ZB AlN:Be,O (2.08% of cations replaced by Be, 2.08% of anions by O), cell and ions relaxed to zero stress, single Al47BeN47O SQS cell by r2SCAN+rVV10 → effective coordination number around O 3.1, average length of bonds to O 1.858 angstrom
Hf0.5Zr0.5O2 in the tetragonal P42/nmc structure with Gd replacing 6.25% of the cations, charge-balanced by vacancies on 1.56% of the O sites, epitaxially strained to the (111) plane of the polar phase at 0% biaxial strain, in its own lowest-energy orientation, single Hf15Zr15Gd2O63 SQS by r2SCAN+rVV10 (remark: the tetragonal cell is distorted, and is tetragonal only on average) → effective coordination number around O 3.4, average length of bonds to O 2.154 angstrom
cerium-doped Hf0.5Zr0.5O2, monoclinic P21/c polymorph, 6.25% cation-site doping, epitaxially strained to the (001) plane of the polar phase at 0% biaxial strain, in its own lowest-energy orientation, single Hf15Zr15Ce2O64 SQS by r2SCAN+rVV10 → effective coordination number around O 3.4, average length of bonds to O 2.141 angstrom
polar orthorhombic (Pca21) Hf0.5Zr0.5O2 with Si on 3.12% of the cation sites, cell and ions relaxed to zero stress, single Zr16Hf15SiO64 SQS cell by r2SCAN+rVV10 → effective coordination number around O 3.3, average length of bonds to O 2.111 angstrom